Computed values

With r2SCAN+rVV10, we obtain for Al1 As4 Na3 Sr3 in P63mc, hexagonal an energy above the ground-state hull of 0.0 meV atom⁻¹, a cohesive energy (E_coh) of 3.34 eV/atom and a theoretical density of 3.66 g/cm³. Calculations on Bi1 Cl1 O3 Ti1 in C2/m, monoclinic with r2SCAN+rVV10 yield an average Bader volume of Bi of 18.9 Å³, an average Bader volume of Ti of 6.9 Å³, an average Bader volume of O of 13.4 Å³ and an average Bader volume of Cl of 28.8 Å³.